DFT results

Crystal	Space group	System	Method	Result
Cs2AlGaC4O12	P-1	+1% uniaxial strain parallel to [100]	r2SCAN meta-GGA	volume 13.5 Å³ per atom
KBaAs	P-62m	-	N12	energy of formation -0.53 eV per atom
InGa3BP5	R3m	-2.25% biaxial strain parallel to (11-20)	MACE-MPA-0 (machine-learned potential)	energy relative to the unstrained cell 9.603 meV/atom; mean in-plane stress, positive in tension -3.427 GPa
MgZrIrIn	F-43m	-	DFT (PBEsol)	mean electron mass 1.05 electron masses